- Os$_6$La$_4$O$_{19}$ (I23): DFT (r2SCAN) theoretical density 8.97 g/cm3, decomposition energy (negative if stable) -27 meV atom⁻¹, cohesion energy 6.15 eV/atom, electronic DOS g(E$_F$) 0.03 per eV per atom
- kesterite SnBeCu$_2$S$_4$: DFT (r2SCAN) theoretical density 4.32 g/cm3, decomposition energy (negative if stable) 16 meV atom⁻¹
- Bi$_2$SrO$_6$ (P-31m): r2SCAN+rVV10 theoretical density 7.03 g/cm3, decomposition energy (negative if stable) 34 meV atom⁻¹, cohesion energy 4.23 eV/atom
- PrCs$_3$Sb$_2$O$_6$ (P-3m1): r2SCAN+rVV10 theoretical density 5.35 g/cm3, decomposition energy (negative if stable) -38 meV atom⁻¹
- Cu$_2$Sr$_4$O$_7$ (P2$_1$/c): r2SCAN+U+rVV10 theoretical density 5.50 g/cm3, decomposition energy (negative if stable) -6 meV atom⁻¹
- ordered Ge$_{0.25}$Si$_{0.75}$ (P-4m2): DFT (r2SCAN) theoretical density 3.14 g/cm3, decomposition energy (negative if stable) 8 meV atom⁻¹, cohesion energy 4.46 eV/atom
- Al$_7$Ag$_4$Ca$_3$ (C2/m): DFT (r2SCAN) theoretical density 4.39 g/cm3, decomposition energy (negative if stable) 35 meV atom⁻¹, cohesion energy 3.35 eV/atom, electronic DOS g(E$_F$) 0.36 per eV per atom
- YAsTe (Pnma): DFT (r2SCAN) theoretical density 6.33 g/cm3, decomposition energy (negative if stable) -13 meV atom⁻¹, cohesion energy 4.45 eV/atom